DFT results

Crystal & Functional & Remark & Refractive index at 1550 nm \\
\hline
amorphous Ge6Sb20Te63Se11 & r²SCAN with HSE06's shift & a learned potential made the glass & 4.669 \\
amorphous Sb31Te37Se32 & r²SCAN with HSE06's shift & a learned potential made the glass; this method missed its lab check & 4.066 \\
amorphous Ge7Sb19Te44S30 & r²SCAN with HSE06's shift & a learned potential made the glass; this method missed its lab check & 3.597 \\
amorphous Ga29Te59S12 & r²SCAN with HSE06's shift & a learned potential made the glass; this method missed its lab check & 3.398 \\